{"compound": "wurtzite ZnTe", "space_group": "P63mc", "system": "(10-10) surface, 11.1 Å film", "experiment": "ZnTe (zincblende, F-43m): electron affinity 3.53 eV", "method": "PBE0@PBE", "electron affinity [eV]": 2.74}
{"compound": "Li2FeNiO4", "space_group": "I-4m2", "system": "neutral antisite Fe on the Li sublattice (Fe_Li) (site 1 of 2), supercell of 32 atoms", "method": "DFT (PBE)", "density of states within about 0.4 eV of the Fermi level [states/eV per atom]": 0.618, "spin polarisation near the Fermi level [%]": -48.18, "net spin moment of the cell [μB]": 13.43, "largest spin moment on one atom [μB]": 2.374}